Simulation summary

TiMo3Ga2C2(11-20) slab (P3m1, no. 156), 7.6 Å thick film
functional: PBEsol
density of states within about 0.2 eV of the Fermi energy: 0.670 states/eV per atom

MoNiAu2 (P4mm, no. 99)
functional: r2SCAN
density of states within about 0.2 eV of the Fermi energy: 0.679 states/eV per atom
mean Fermi speed: 3.973 10⁵ m/s

Na2GaI3 (C2/m, no. 12), Cl_I (site 1 of 2), site fraction 1/15
functional: RS-DDH
calculated maximum gap around the Fermi energy: 4.015 eV
calculated HOMO-LUMO gap: 4.015 eV

A15 V3Pd, Mo_V, x_Mo = 4.17%
functional: HSE06
density of states within about 0.4 eV of the Fermi energy: 0.860 states/eV per atom

infinite-layer SrCuO2 (P4/mmm)
functional: PBEsol+DMFT
long-time d-shell moment in the paramagnet (maximum over sites): 0.166 Bohr magnetons
largest unscreened (instantaneous) d-shell local moment: 0.750 Bohr magnetons

InGaAl2P4(100) slab (I-42m, no. 121), 13.9 Å thick film
functional: HSE12
electron affinity: 3.8 eV

CdCo2F6 (P-31m, no. 162)
functional: PBEsol
total magnetic moment per atom: 0.7 μB/atom

HfMoCN (P31m, no. 157), In_Mo (3-fold site), site fraction 1/9
functional: PET-OMAD-S (machine-learned potential)
energy of substitution: 2.1 eV

YScO3 (Pnma), (001) surface, 10.8 Å film
functional: HSE12
calculated Eg: 5.3 eV
experimental value: YScO3 (phase not stated): band gap 5.8 eV (film, co-sputtered on Ge)

Cd5ZnSe5Te (Pmm2, no. 25), Sb_Cd (site 5 of 5), site fraction 1/10
functional: HSE06
remark: doubtful: it includes the strain energy of another functional's geometry
energy of substitution: 3.1 eV

Ru3PtGeSi3, (110)-cut slab, about 11 Å thick, with gallium in place of the outermost silicon
functional: PBEsol
WF: 4.8 eV

orthorhombic PtSi (Pnma, no. 62), Rh_Pt, x_Rh = 12.5%
functional: r2SCAN
density of states within about 0.4 eV of the Fermi energy: 0.217 states/eV per atom